First-principles data

We ran MS-B86bl on the Al$_{As}$ defect (next to 6 Os and 3 Zr) in ZrOsAs (P31m) (1 of 9 replaced) (remark: doubtful: the cells may differ in a second way, such as a distortion that only some of them made, so their differences needn't come from the stated change) and found that its mean density of states in a window of roughly ±0.4 eV centred on E$_{F}$ is 0.436 states/eV per atom. We ran SCAN on Ti$_{3}$Pt (Pm$\bar{3}$n) and found that its mean density of states in a window of roughly ±0.4 eV centred on E$_{F}$ is 1.141 states/eV per atom.